Simulation summary

We ran DFT-HSE06 on Cd2Sn4Se5Te (P3m1) (on the lattice of Pb2Sn4Se5Te) and found that its calculated band gap is 0.68 eV.